DFT results

DFT (PBEsol) run on Ruddlesden–Popper Sr4Ti3O10, pressure: 3 GPa finished: calculated smallest direct gap = 2.157 eV